First-principles data

| Formula | Symmetry | Case | Functional | Remark | Effective mass of electrons [m₀] |
|---|---|---|---|---|---|
| PtI$_2$Br | C2/c | - | r2SCAN | - | 0.43 |
| Sb$_2$SSe$_2$ | R3m | - | HSE03 | - | 0.19 |
| SbSeCl | C2/m | sheet, 4 monolayers | HISS | doubtful | 0.27 |
| Tl$_2$ReBr$_6$ | C2/m | sheet, layer count 1 | SCAN | not the ground state | 0.88 |
| Cd3Zn3TeS3Se2 | Cm | - | PBEsol | - | 0.09 |
| Cu3AgNb4O12 | P1 | - | r2SCAN | - | 0.99 |
| MgGaVS3Se | Cm | - | r2SCAN | - | 0.75 |
| Cs$_4$N$_6$BrCl | Cmmm | - | PBEsol | - | 0.71 |